Simulation summary

According to LDA, LiBaAs (P-6m2) has a volume of 25 Å^3/atom.
According to LDA, La6MnZnN2 (I4/mmm) has an E_form of -0.6 eV/atom.
According to HSE06, BaIn2Ga2 (I4/mmm) (biaxial ε_∥ = +2.4%, (110) plane) has a volume of 27 Å^3/atom.
According to HSE06, ordered MgSe0.25Te0.75 (I-42m) has a calculated bandgap energy of 3.1 eV.
At the BLYP+D3 level, B1 quicklime ((110)-plane biaxial strain: +2%, cell clamped out of plane) shows a strain energy E_s of 9.252 meV atom⁻¹ and an average in-plane stress (σ_xx + σ_yy)/2 (tensile > 0) of 5.118 GPa.
According to QSGW, rock salt magnesium selenide ((001)-plane biaxial strain: -3%, cell clamped out of plane) has a calculated bandgap energy of 3.6 eV. In the lab, unstrained MgSe (zinc blende, F-43m) shows a band gap of 4.05 eV (300 K).
At the r2SCAN level, magnesium cyanamide (R-3m) (-2% axial strain in the [11-20] direction) shows a min. optical phonon freq. at Γ (imag. as negative) of 260.1 1/cm, a lattice thermal conductivity at 300 K, averaged over x, y and z of 29.25 W/m·K, a phonon thermal conductivity perpendicular to the c-axis at 300 K of 27.84 W/m·K and an average lattice thermal conductivity of the isotopically pure crystal at 300 K of 30.38 W/m·K.
According to PBEsol, Ca3As2 (P-3m1) has a calculated min. direct gap of 1.181 eV.
According to mBEEF, ordered Sn0.5Ge0.5 (P6_3mc) (+1% axial strain in the [0001] direction) has a volume of 29 Å^3/atom.
At the HSE06 level, Ba4ZnO5 (I4) shows a m_e* of 0.40 mₑ.
At the PET-OMAD-S (machine-learned potential) level, Na2ZnGeSeS3 (Cm) shows a K_0 of 38 GPa.
According to LDA, NiZrO3 (R-3) (biaxial ε_∥ = +1.5%, (10-10) plane) has a maximum local spin moment of 1.515 μB.
At the r2SCAN level, In4Ga3N7 (R3m) shows a volume of 14 Å^3/atom.
According to PBEsol+SOC, MgYCu2 (P4/mmm) has an average DOS within approximately ±0.2 eV of the Fermi level of 0.557 states/eV per atom.
At the r²SCAN+SOC level, wurtzite indium(III) antimonide (applied [1-100]–[0001] shear of +3.6%) (remark: doubtful: the gap is so narrow that the bands may be crossed or inverted) shows a calculated min. direct gap of 0.029 eV. In experiments on unstrained InSb (zincblende, F-43m), the band gap is 0.18 eV (298 K).
At the HSE06+D3(BJ) level, Sb2S2Se (R-3m) (under 3 GPa pressure) shows a volume of 23 Å^3/atom.
At the PBEsol level, Mo2BP (P63/mmc) shows a C33 of 358.7 GPa, a C44 of 210.8 GPa, a Poisson's ratio (Voigt–Reuss–Hill average) of 0.294, an aggregate compressional wave velocity V_P of 7.332 km/s, a transverse elastic wave velocity in the polycrystal of 3.963 km/s and a Θ_D (elastic) of 566.0 K.
According to PBEsol, CuAu-ordered copper aluminium diselenide has a min. optical phonon freq. at Γ (imag. as negative) of 67.65 1/cm, a lattice thermal conductivity at 300 K, averaged over x, y and z of 9.017 W/m·K, a phonon thermal conductivity perpendicular to the c-axis at 300 K of 9.684 W/m·K, a lattice thermal conductivity κ_L along c at 300 K of 7.684 W/m·K and an average lattice thermal conductivity of the isotopically pure crystal at 300 K of 9.192 W/m·K.
At the MACE-MPA-0 (machine-learned potential) level, InGa3NP2As (Pmm2) (biaxial ε_∥ = -1.5%, (001) plane) (remark: without LO-TO splitting) shows a highest optical phonon frequency at Γ of 463 1/cm.
At the RPA@r²SCAN level, SrInP (P3m1) shows an E_form of -0.8 eV/atom.
At the r²SCAN+D3(BJ) level, wurtz-kesterite copper zinc silicon sulfide ((100)-plane biaxial strain: +2.4%, cell clamped out of plane) shows a strain energy E_s of 12.10 meV atom⁻¹ and an average in-plane stress (σ_xx + σ_yy)/2 (tensile > 0) of 4.344 GPa.
At the r2SCAN level, ordered Ga0.5Al0.5N (R-3m) (under 4.5 GPa pressure) (remark: doubtful) shows a lattice thermal conductivity at 300 K, averaged over x, y and z of 24.52 W/m·K, a phonon thermal conductivity perpendicular to the c-axis at 300 K of 24.41 W/m·K, a lattice thermal conductivity κ_L along c at 300 K of 24.74 W/m·K and an average lattice thermal conductivity of the isotopically pure crystal at 300 K of 24.75 W/m·K.
At the PET-OMat-S (machine-learned potential) level, FeAu5 (Cmmm) shows an E_form of 0.1 eV/atom.
At the SCAN+rVV10 level, Mg2YN (R-3m) shows a volume of 19 Å^3/atom.